{"formula": "Y2Hf4Al3N3", "sg": "C2/c, No. 15", "xc": "DFT (r2SCAN)", "average volume per atom [Å³ per atom]": 16.7}